α-cristobalite SiO2(101) with 4.9 single silanols per nm², band of the antisymmetric C-H stretch of CH3 bonded to N (the lower in wavenumber of 2 such; 3 modes per cell) at the reacting site after the step O-SiMe3* + Sn(NMe2)4 → O-Sn(NMe2)3* + SiMe3(NMe2) (earlier: SiMe3(NMe2) binds at O-H and loses NMe2 as HNMe2), 1.6 nm² cell
functional: PBEsol
remark: the product may have lower forms
mean length of the stretching bonds: 1.107 Å